- CdHg4STe4 in No. 8: PBEsol density 7.440 g/cm³, mean distance to the nearest neighbour 2.708 Å, lattice constant a 23.51 Å, lattice constant b 4.528 Å, lattice constant c 6.346 Å, β of the conventional cell 105.6 °
- ZrTi3S6O2 in No. 38: PBE density 3.501 g/cm³, mean distance to the nearest neighbour 2.178 Å, lattice constant a 6.520 Å, lattice constant b 8.317 Å, lattice constant c 8.032 Å, mean distance from O to its 3 nearest neighbours 2.037 Å
- Mg2GeZnO4 in No. 10: PBE density 4.819 g/cm³, mean distance to the nearest neighbour 2.159 Å, lattice constant a 5.408 Å, lattice constant b 3.102 Å, lattice constant c 5.460 Å, β of the conventional cell 109.5 °
- AlBP2 in No. 115: PBE density 2.585 g/cm³, mean distance to the nearest neighbour 2.126 Å, mean distance from Al to its 4 nearest neighbours 2.324 Å, mean distance from B to its 4 nearest neighbours 2.060 Å